Within RPBE//r2SCAN+rVV10, the removal of one surface atom as PO(g) on bare InP(110) following oxygen adsorption, 2.0 × 10¹⁴ cm⁻² O added (1.47 nm² slab cell) (remark: not checked against measurements; a rebuilt layer, which a real surface needn't reach; an upper bound) is found to have a removal energy (at the easiest site found, with any ligands taken from the surface) of 4.14 eV.